{"compound": "monoclinic Sc3InGa2N6", "space_group": "Cm", "method": "DFT (PBEsol)", "harmonic mean of the directional hole effective masses [mₑ]": 0.659}
{"compound": "rhombohedral NiClI", "space_group": "R3m", "system": "under 2 GPa pressure", "method": "DFT-LDA", "net spin moment [μB/atom]": 0.54}
{"compound": "tetragonal Pb2ZrSnO6", "space_group": "I4/m", "method": "SevenNet-0 (machine-learned potential)", "remark": "without LO-TO splitting", "highest optical phonon frequency at Γ [cm⁻¹]": 729}
{"compound": "orthorhombic HfTaNb2C4", "space_group": "Cmmm", "system": "under 4.5 GPa pressure", "method": "r2SCAN meta-GGA", "longest Nb bond length in the first coordination shell [Å]": 2.247, "volume change [%]": -1.429}